Computed values

Calculations on ZnSe (F-43m) with Br on 1.56% of the Se sites (3.4×10²⁰ cm⁻³) (periodic array of neutral dopants, at the undoped r2SCAN lattice, no spin-orbit coupling) with LAK on r2SCAN geometries (remark: the same calculation in HSE06 missed its lab check) yield a Moss–Burstein shift from rigid-band filling of the pure host to the same electron concentration of 0.876 eV, an optical effective mass of the undoped host in the rigid-band approximation at the same electron concentration of 0.312 mₑ and an unscreened Drude plasma frequency of the pure host with equivalent rigid-band electron doping of 1.23 eV.
Calculations on gaseous Co(acac)(CO)⁻ (doublet, anion of: (acetylacetonato)(carbonyl)cobalt) with ωB97X-D3(BJ) yield a zero point energy (ZPE) of 3.252 eV.
With rev-vdW-DF2, we obtain for an ordered monolayer of the carboxylic acid C13H23F3O2 (R-COOH → RCOO* + ½ H2, R = 12,12,12-trifluorododecyl) on bare Ir(111) (3.93 molecules per nm², 1 per cell) (remark: this kind of calculation missed its lab check) a z_max(molecules) − z_max(uncoated surface), excluding H atoms of 14.9 Å.
Calculations on Sn migration by the vacancy mechanism in zinc-blende AlAs in F-43m (path: the lowest for long-range travel, on Al's site, paired with a vacancy of Al, charge -2) with PBEsol (remark: a rival form or path lies close; not checked against measurements) yield an activation volume for migration (positive when the barrier increases with pressure) of 0.0 Å3, a strain derivative of the migration barrier for biaxial strain in the (001) plane (tensile positive), minimum over orientations of -62 meV/%, a rate of change of the diffusion barrier with equibiaxial tensile strain in the (001) plane, highest value over orientations of 71 meV/%, a smallest signed change in migration barrier per unit tensile strain over all orientations, uniaxial stress along [110] of -32 meV/% and an upper limit over orientations of the slope of hopping barrier versus tensile strain, uniaxial loading along [110] of 48 meV/%.
With r2SCAN+rVV10, we obtain for a short-circuited Rh(001)/PbZr0.5Ti0.5O3(001)/Rh(001) capacitor with a tetragonal P4mm film (16 cation planes thick, ending in (Zr,Ti)O2 below and PbO above, ordered alloy, fcc Rh strained to fit the film, single domain, polarized away from the top interface, planes counted from the interface that the polarization points away from) (remark: not checked against measurements; the electrode is strained by up to 6.0%; an interface reacted) a DOS at the Fermi level in cation layer 7 of 8.4e-06 per eV per cation, a DOS at the Fermi level in cation layer 8 of 1.2e-06 per eV per cation, a DOS at the Fermi level in cation layer 9 of 1.5e-06 per eV per cation, a DOS at the Fermi level in cation layer 10 of 8.2e-06 per eV per cation, a DOS at the Fermi level in cation layer 11 of 1.4e-05 per eV per cation and a DOS at the Fermi level in cation layer 12 of 0.00016 per eV per cation.
Calculations on a ferroelectric Pca2_1 ZrO2(001) film sandwiched between W(110) electrodes under short-circuit conditions (8 cation planes thick, bcc W strained to fit the film, abrupt single-domain model, polarization counted from cubic fluorite, with 1/2 F added for each outermost cation at its top interface, polarized away from the top interface) with PBEsol on r2SCAN+rVV10 geometries (remark: not checked against measurements) yield an E⊥ in the film (normal to the film plane, negative if opposing P) of 3.1 MV/cm.
With r2SCAN with HSE06 band edges, we obtain for C(i) in luzonite-type Ga3AlAs4 (ordered alloy, chemical potentials referenced to the elemental phases) (remark: a lower state may be missing; not checked against measurements) a defect formation energy E^f for a mid-gap Fermi level of 4.59 eV and an equilibrium charge state for a mid-gap Fermi level of 0.00 e.
With PBEsol, we obtain for the (701) surface plane of Ni in Fm-3m (stepped surface with (100) terraces, unreconstructed) (remark: not checked against measurements) a γ_surf of 2.75 J m-2. As measured, Ni (Fm-3m) has a mean surface energy of 1.81 J/m² (at the melting point).
With r2SCAN on HSE06 geometries, we obtain for the Zn(In)–Ti(In) center in bixbyite In2O3 in Ia-3 (charge +1, spin 1/2, on the In site with 6 O at a mean 2.19 Å and the In site with 6 O at a mean 2.19 Å, about C1 symmetry, nucleus: In with 6 O at 2.15 to 2.26 Å, 2.26 Å from the atom with the most spin) (remark: a lower, rearranged state exists; the isotropic part lacks core polarization) an isotropic part of the ¹¹⁵In hyperfine interaction of -59.8 MHz and an axial component of the ¹¹⁵In hyperfine tensor, (A∥ − a_iso)/2 of -1.93 MHz.
With RPBE ΔSCF on r2SCAN+rVV10 geometries, we obtain for a C atom (bonded to 3 H and N; one of 4 alike) of intact adsorbed Zr(NEtMe)4 on clean Cu(111) surface (surface concentration Γ = 0.67 nm⁻²) (remark: its lab check passed, but had no case like this) a C 1s binding energy (referenced to the Fermi level, calibrated to one measured line) of 285.29 eV.
With r²SCAN, we obtain for one oxygen atom introduced into the amorphous W4N structure (one simulated sample, most stable site, local environment of W at 2.07, 2.11, 2.11 and 2.23 Å, neglecting zero-point motion) (remark: not checked against measurements; a most stable site has a host atom moved to another place, and a lower one may have been missed; a learned potential made the glass) a lowest site solution energy per atom referenced to gaseous O2 in its triplet state of -3.02 eV.
With r2SCAN+rVV10, we obtain for the reaction Si-O + H2S → Si-SH + H-O of one molecule with one Si-O bond in BPSG dielectric containing three boron and two phosphorus atoms per 14 silicon atoms (represented by Si28B6P4O75) (representative scissile bond of 1.62 Å, attacked Si center 4-fold coordinated by O, departing O 2-fold by Si with a bond angle of 136°) (remark: the glass is a bond-switching model) a zero-point energy correction to the pre-reaction complex energy (relative to the free gas and the empty glass) of 0.10 eV, a zero-point energy correction to the transition-state energy relative to the free gas and the empty glass of 0.01 eV and a reaction-energy zero-point correction ΔZPE (free gas and pristine glass as reference) of 0.15 eV.
Calculations on MoBr4 on the Si-terminated tetragonal MoSi2(112) surface at an initial I coverage of 5.6 atoms/nm² (1.24 nm² surface supercell) with RPBE//rev-vdW-DF2 (remark: the same calculation in rev-vdW-DF2 missed its lab check on clean surfaces; the surface itself rearranges; the layer rearranges into a higher form than its reference, and a lower one may exist; it may split as it lands; the search may have missed a lower arrangement of the layer) yield a ΔE_ads relative to the clean surface (positive = weaker adsorption) of 4.18 eV.
Calculations on a C atom (bonded to H and 2 O) of intact adsorbed HCOOH on clean Pd(111) surface (surface concentration Γ = 0.95 nm⁻²) with PBEsol ΔSCF on r2SCAN+rVV10 geometries yield a C 1s binding energy (referenced to the Fermi level, calibrated to one measured line) of 287.41 eV.
With TASK, we obtain for an In monovacancy near the interface of Al2O3-capped, As-terminated In0.5Ga0.5As(001) (8.4 Å into In0.5Ga0.5As from interface 2, lower As-terminated (001) In0.5Ga0.5As against Al2O3, site bonded to 4 As) (remark: one site in one model; the same calculation in HSE06 missed its lab check) a Fermi level position above the In0.5Ga0.5As VBM where the stable charge state changes between -2 and -3 of 0.59 eV.
Calculations on an ordered monolayer of the carboxylic acid C8H8O2 (R-COOH → RCOO* + ½ H2, R = benzyl) on bare Ag(111) surface with BEEF-vdW on rev-vdW-DF2 geometries (remark: this kind of calculation missed its lab check) yield an energetically most favorable coverage on a per-molecule basis (out of 3.47, 3.97 and 4.63) of 3.47 molecules/nm².
With harmonic transition-state theory on r2SCAN+rVV10//rev-vdW-DF2, we obtain for the decomposition of surface-bound SiBrCl2 to surface-bound SiCl2 and Br on Si-terminated ZrSi2(021) (c < a < b) (remark: the same calculation in rev-vdW-DF2 missed its lab check on barriers) a base-10 logarithm of the forward reaction rate constant in s⁻¹ at 200 °C of 8.6, a base-10 logarithm of the forward reaction rate constant in s⁻¹ at 300 °C of 9.3, a base-10 logarithm of the forward reaction rate constant in s⁻¹ at 400 °C of 9.8 and a common logarithm of the rate constant of the back reaction in s⁻¹ per site, at 300 °C and unit coverages of 1.8.
Calculations on the reactant complex of the gas-phase abstraction Ir(Me-amd)(CO)2 + CH3 → Ir(CH3NC(CH2)NCH3)(CO)2 + CH4 (doublet; Me-amd: N,N'-dimethylacetamidinate) with ωB97X-D3(BJ) yield an interatomic distance R(C-H) for the bond cleaved during the reaction of 1.10 Å, a MBO of the C–H bond that breaks in the reaction of 0.93, a r(C–H) for the bond made in the reaction of 2.92 Å and a MBO(C–H) for the bond formed during the reaction of 0.02.
Calculations on dissolved Hf in Ni2Si in Pnma (rich limits set by the pure elements or spontaneous vacancies, ignoring other compounds) with r²SCAN (remark: this method missed its lab check) yield an equilibrium Ea for Ni-vacancy-assisted diffusion from the ground-state site, Ni-rich of 4.13 eV and an equilibrium activation energy Q for diffusion via Ni vacancies in the Si-rich limit, measured from its lowest-energy site of 1.90 eV.
With PBEsol, we obtain for Nb_3 on W(110)-(2×1)-O (0.5 ML, threefold hollow sites) (lowest-energy structure found, surface reactions included) (remark: the same calculation in r2SCAN+rVV10 missed its lab check; it reacts with the surface, and a lower structure may well be missing) a −E_form per atom of the adsorbed cluster, relative to isolated adatoms (positive = stable) of 1.02 eV and an energy per atom relative to the bulk metal of 0.20 eV.
With rev-vdW-DF2, we obtain for the reaction Ni(acac)2* + H* → Ni(acac)* + Hacac* on Al-terminated NiAl(100) (Hacac: acetylacetone (enol), acac: acetylacetonate) (remark: this method missed its lab check; the path may rise further; an H atom lies under the surface at this top, so a lower path may exist; the barrier may be far too high, as the path may not begin at the reactant's lowest pose; only an estimate, as no saddle converged) an energy barrier measured from the isolated adsorbed reactants of 2.64 eV.
With HSE06-D3(BJ)//r2SCAN+rVV10, we obtain for the reaction O-H* + (O)2Zr(C5H5)(NMe2)* → (O)3Zr(C5H5)* + HNMe2 (later ligand exchange; following O-H* + ZrCp(NMe2)3 → O-Zr(C5H5)(NMe2)2* + HNMe2 and then O-H* + O-Zr(C5H5)(NMe2)2* → (O)2Zr(C5H5)(NMe2)* + HNMe2; the grafted Zr is bonded to three O of the surface) on hydroxylated α-Al2O3(0001), with 15.3 bridging OH per nm² (1.37 nm² surface cell) (remark: not checked against measurements; the proton has already passed before the step; the starting fragment isn't quite the equation's) a ΔE_rxn (to separated products) of 1.08 eV, a reaction energy to the adsorbed products, before desorption of 0.62 eV and a desorption energy E_des of the gaseous product of 0.46 eV.
With r2SCAN+rVV10, we obtain for an In atom (bonded to 3 I, and to O of the surface) of intact adsorbed InI3 on silanol-terminated SiO2 (α-cristobalite, (101) face) with 4.9 single ≡Si–OH sites per nm² (surface concentration Γ = 0.61 nm⁻²) a shortest In–I bond length of 2.66 Å, a maximum bond distance r_max(In–I) of 2.69 Å, an interatomic distance of the In-O bond (adsorbate to substrate) of 2.26 Å and a vertical distance above the highest heavy atom of the adsorbate-free surface of 2.1 Å.
Calculations on intact adsorbed HfCl4 on bare 2×2 adatom–rest-atom reconstructed (111) face of Si (surface concentration Γ = 0.65 nm⁻²) with r2SCAN on r2SCAN+rVV10 geometries (remark: the real surface's full reconstruction is left out; partly dissociated, with a bond stretched by over 18%; at best metastable, as a reacted form is lower) yield a change in vacuum level on adsorption (after minus before) of 0.22 eV.